DFT results

Formula	Symmetry	Case	Functional	Remark	CBM effective mass [mₑ]	experiment
Hf2 O9 Pb3 Sn1	P4mm	-	DFT-PBEsol	-	0.33	-
Al1 In1 O3	R32	-	optB86b-vdW	-	0.26	-
Ga2 Ge4 O11	P-1	-	rev-vdW-DF2	-	0.37	-
Al1 In1 N4 Sc2	Cm	-	r2SCAN+D3(BJ)	-	0.53	-
ordered Ga0.875Al0.125As	Cm	-	DFT-PBE	-	0.02	-
ordered Sc0.5Ga0.5N	P-4m2	+4.5% [100] uniaxial strain, lateral dimensions fixed	GLLB-SC	-	0.29	-
Ba3ICl5	-	sheet, on the lattice of Pb3ICl5	DFT-PBEsol	-	0.81	-
Nb1 O6 Pb2 Sc1	P4/mmm	-	DFT-r2SCAN	doubtful	0.47	-
geikielite (MgTiO3)	R-3	at 2.5 GPa	TASK	doubtful	4.51	-
rhombohedral Al4C3	-	under biaxial strain of +3.6% in the (11-20) plane, other dimensions fixed	DFT-r2SCAN	doubtful	0.33	-
4H-SiC	P63mc	-	DFT-PBE	-	0.35	electron mass 0.36 m_e (4H, 300 K)
W3MoS6Se2	Imm2	+2% biaxial strain in the (010) plane	PBE+D3(BJ)	-	0.53	-
Al6 As6 Ga1 P1	Cm	-	AM05	doubtful	0.33	-
Pb4 S2 Se1 Te1	Pm	under biaxial strain of +2.25% in the (100) plane, other dimensions fixed	rev-vdW-DF2	-	0.28	-
CdZnTe2	P3m1	-	optB88-vdW	-	0.05	-
Br1 In2 N1	R3m	at 1 GPa	DFT-PBEsol	doubtful	0.10	-